{"compound": "ordered MoS1.5Se0.5", "space_group": "P3m1", "system": "+2.4% [1-100] uniaxial strain", "method": "PET-MAD-S 1.6+D3(BJ) (machine-learned potential)", "volume [Å³ per atom]": 18.8}
{"compound": "low quartz (silica)", "method": "rev-vdW-DF2", "bulk modulus [GPa]": 46, "experiment": "bulk modulus = 36 GPa (quartz, 298 K)"}
{"compound": "NiCoO2", "space_group": "R-3m", "system": "on the lattice of PtCoO2", "method": "LAK", "remark": "doubtful", "density of states within about 0.2 eV of the Fermi level [states/eV per atom]": 0.631, "spin polarisation near the Fermi level [%]": -94.60}
{"compound": "Mn2PtRuSb2", "space_group": "Pmn2_1", "method": "MACE-MPA-0 (machine-learned potential)", "remark": "without LO-TO splitting", "highest zone-center phonon [cm⁻¹]": 200}